Calculated properties

Calculations on H in Cu with 500 ppm Ti at 155 °C with PBE with harmonic transition-state theory and trapping yield a log10(D_app [m²/s]) of -10.67.
Calculations on rhombohedral CsAl7 (R-3m, rhombohedral) with DFT-PBE yield a volumetric mass density of 2.66 g/cc, a decomposition energy ΔEd (compound minus competing phases) of 79 meV/atom, a cohesive energy per atom of 3.01 eV per atom and an electronic density of states at the Fermi level N(EF) of 0.11 per eV per atom.